{"formula": "solid Fe(C8H7F3NOS)2 (C8H7F3NOS has SMILES Cc1nc(C=C([O-])C(F)(F)F)sc1C)", "case": "molecular crystal, space group C2/c, 4 formula units per primitive cell", "xc": "PBE0-D4//rev-vdW-DF2", "remark": "the same calculation in rev-vdW-DF2 missed its lab check on differences between like compounds", "E_sub (no ZPE or thermal corrections) [kJ/mol]": 151.8, "solid-to-gas enthalpy change at 298 K [kJ/mol]": 146.8, "D4 vdW part of the vibrationless sublimation energy [kJ/mol]": 164.2}
{"formula": "interstitial O near the interface of amorphous Al2O3 on amorphous InGaZnO4", "case": "3.0 Å into the amorphous InGaZnO4 from interface 2, bonded to 1 In + 1 O + 1 Zn at charge 0, bonded to 1 Al + 2 In + 1 Zn at charge -2, Fermi level at the VBM of amorphous InGaZnO4, against O2 molecules", "xc": "HISS", "remark": "one site in one model; not checked against measurements", "E_f (q = 0) [eV]": 0.86}
{"formula": "HfS2 (P-3m1) with Ta on 4.17% of the Hf sites (6.2×10²⁰ cm⁻³)", "case": "bulk layered crystal, periodic array of neutral dopants, at the undoped r2SCAN+rVV10 lattice, site symmetry -3m, no spin-orbit coupling", "xc": "LAK on r2SCAN+rVV10 geometries", "remark": "not checked against measurements; another form is close in energy, and other methods may prefer it", "calculated mean energy of the majority-spin in-gap impurity band above the valence band maximum [eV]": 1.24, "calculated lowest energy of the dopant-induced majority-spin band in the gap, referenced to the top of the valence band [eV]": 1.13, "calculated majority-spin in-gap impurity band maximum above the valence band edge [eV]": 1.27, "occupancy of the majority-spin in-gap impurity band [%]": 100, "weight of the majority-spin in-gap impurity states on the Ta site [%]": 51, "fraction of the majority-spin in-gap impurity band localized on the nearest neighbors of Ta [%]": 14}
{"formula": "Ag3Sn", "sg": "Pmmn", "case": "D0a structure, axes b < c < a, in tension along [001], other stresses relaxed", "xc": "DFT-r2SCAN", "transverse strain ε⊥ orthogonal to [100] and the load under an applied tensile strain of 13.8% [%]": -5.1, "transverse strain ε⊥ orthogonal to [100] and the load under an applied tensile strain of 15% [%]": -5.5}
{"formula": "bismuth cluster (n = 5) on a bare ZrN(100) substrate", "case": "most stable structure located, not reacted with the substrate", "xc": "r2SCAN+rVV10", "remark": "this method missed its lab check; the flat form isn't level", "island binding energy per atom with respect to well-separated adatoms (> 0 if bound) [eV]": -0.04, "average energy per atom needed to remove all atoms of the cluster from the surface to vacuum as free atoms [eV]": 2.95, "reaction energy for dissociation into adsorbed fragments of 3 and 2 atoms [eV]": 0.33}
{"formula": "RuF5* dissociation into RuF4* and F* on Al-terminated RuAl(100) with 14.9 preadsorbed H atoms per nm²", "case": "in-plane cell area 1.07 nm²", "xc": "harmonic transition-state theory on RPBE//rev-vdW-DF2", "remark": "the layer rearranges into a higher form than its reference, and a lower one may exist; may be too fast, as any rise to the separated fragments isn't counted", "log10(kf/s⁻¹) at 200 °C": 8.5, "log10(kf/s⁻¹) at 300 °C": 9.4, "log10(kf/s⁻¹) at 400 °C": 10.1}
{"formula": "gallium-doped ZrO2, monoclinic P21/c polymorph, 6.25% cation-site substitution, 1.56% of O sites vacant as compensation", "case": "in-plane cell vectors of the polar phase's (001) plane scaled by -1% biaxial strain, own orientation of lowest energy, one special quasi-random Zr30Ga2O63 cell", "xc": "r2SCAN+rVV10", "remark": "not checked against measurements", "energy relative to the polar o-phase (Pca2_1) film [meV per formula unit]": -19.7}
{"formula": "amorphous In-Ga-Zn-O (In:Ga:Zn = 1:3:6)", "case": "In atom (with a share of the trapped electrons; neighbours O at 2.13, 2.17, 2.27 and 2.36 Å; nearest metal Zn at 2.61 Å; 5.11 Å from the defect) at an O vacancy holding one H (charge -1; as H on metal; the missing O was bonded to 1 Ga and 2 Zn; nearest metals Ga at 1.8 Å, Zn at 1.9 Å, Zn at 2.5 Å, Ga at 2.9 Å and Zn at 3.4 Å)", "xc": "LAK ΔSCF on r2SCAN geometries", "remark": "not checked against measurements; a learned potential made the glass; it may ionize in a larger cell; metals trap two of the electrons, and in HSE06 such forms are almost never as stable as charge +1; without the cell's charged background, about 0.2 eV higher per unit of positive charge", "ΔEB(In 3d) with respect to the pristine-film In average [eV]": -1.02}
{"formula": "intermediate minimum on the potential energy surface for the gas-phase oxidative addition NiCl2 + N2H4 → Ni(NH2)2Cl2", "case": "spin triplet, original bonds retained alongside the new ones", "xc": "r2SCAN-D4//ωB97X-D3(BJ)", "remark": "not checked against measurements", "enthalpy relative to the separated reactants at 298 K [kJ/mol]": -116.6}
{"formula": "elementary step Al(CH3)2Cl* → Al(CH3)Cl* + CH3* on RhAl(110) (Al/Rh termination) precovered with 11.9 F per nm²", "case": "in-plane cell area 1.01 nm²", "xc": "optB88-vdW//rev-vdW-DF2", "remark": "the same calculation in rev-vdW-DF2 missed its lab check on clean surfaces' barriers; the layer has a lower arrangement that the search missed; the saddle has no imaginary mode on a rigid slab; the surface itself rearranges; the layer rearranges into a higher form than its reference, and a lower one may exist; may include a further rebuilding of the surface; any barrier to entering the layer is left out", "apparent activation energy relative to the gas-phase reactant [eV]": -1.68}
{"formula": "Ga2O3 in the amorphous phase", "case": "O atom (bonded to 3 Ga; to 2 Ga without the defect; 2.72 Å from the defect) at an O vacancy with one H 3.0 Å away (charge -1; as H on metal; the missing O was bonded to 3 Ga; the metals nearest to the vacant site are Ga at 1.5 Å, Ga at 1.8 Å, Ga at 2.3 Å, Ga at 3.2 Å and Ga at 3.5 Å)", "xc": "DFT-r2SCAN", "remark": "not checked against measurements; a learned potential made the glass; metals trap two of the electrons; without the cell's charged background, about 0.2 eV higher per unit of positive charge; with the core hole its sign may differ", "initial-state O 1s core-level binding energy shift relative to the O average in the defect-free film [eV]": -0.87, "initial-state chemical shift of the O 1s XPS binding energy from the same atom's defect-free value [eV]": 0.22}
{"formula": "HfZrO4", "sg": "Pc", "case": "Ti on Hf's site, net spin 1 μB at charge +1 and 0 μB at charge 0", "xc": "DFT-HSE06", "remark": "the same atoms are lower as another defect; the host also self-traps holes; such energies were too low in their lab check", "vertical photoionisation energy for hole release from charge state +1 [eV]": 2.06}
{"formula": "adsorbate-free amorphous InGaZnO4", "case": "band of the symmetric C-H stretch of CH3 bonded to Ga (one mode per cell) at the reacting site before the step AlMe2* → AlMe* + Me* (earlier: AlMe3 monomer dissociates at its bond to Me), in-plane cell area of 1.2 nm²", "xc": "DFT-PBEsol", "remark": "one small patch, and a learned potential made the glass", "average length of the stretching bonds [Å]": 1.101}
{"formula": "an O vacancy near the interface of amorphous Al2O3 on β-Ga2O3(-201)", "case": "3.1 Å into the amorphous Al2O3 from interface 1, at a site bonded to 3 Al", "xc": "DFT-HSE06", "remark": "one site in one model; one charge is only metastable; a lower structure may be missing; this method missed its lab check", "(+2/0) charge transition level above the VBM of amorphous Al2O3 [eV]": 4.05, "depth of the (+2/0) defect level below the conduction band edge of amorphous Al2O3 [eV]": 1.38}
{"formula": "monolayer SnTe (SnS type)", "case": "zigzag lattice constant changed by +2%, armchair unchanged, internal coordinates relaxed from a polar input structure", "xc": "DFT-r2SCAN", "remark": "not checked against measurements", "E_VBM − E_vac (top side) [eV]": -4.485, "EC − E_vac,top [eV]": -3.389}
{"formula": "amorphous In-Zn oxide (In:Zn = 1:5)", "case": "Zn atom (bonded to 4 O; 2.40 Å from the defect) at interstitial H (charge -1; as a hydroxyl; nearest metals Zn at 2.4 Å, Zn at 2.4 Å, Zn at 2.5 Å, Zn at 2.6 Å and Zn at 2.6 Å)", "xc": "HSE06 on r2SCAN geometries", "remark": "such values missed their lab check; a learned potential made the glass; it may ionize in a larger cell; metals trap two of the electrons, and in HSE06 such forms are almost never as stable as charge +1; includes a lasting rearrangement of the glass", "⁶⁷Zn quadrupole coupling C_Q (eQV_zz/h) [MHz]": 13.6}